AlSeCl (Pmmn, orthorhombic), 0.5 GPa
functional: HSE06+D3
cell parameter a: 3.462 Å
lattice parameter b: 5.129 Å
cell length c: 7.262 Å
density ρ: 3.642 g/cm3
mean NN distance: 2.394 Å
shortest center-to-vertex distance in the Cl coordination polyhedron: 2.353 Å
expt.: AlSeCl (monoclinic, P21/m) at ambient pressure: density 2.43 g/cm³